{"compound": "Ag in fcc Cu at the Σ = 11 symmetric tilt boundary, GB plane (113), rotation axis [1-10]", "system": "most open Cu substitutional site, solute coverage 1/0.85 nm⁻²", "method": "r²SCAN", "remark": "this method missed its lab check", "E_seg relative to a substitutional site in bulk Cu (negative if bound) [eV]": -0.25}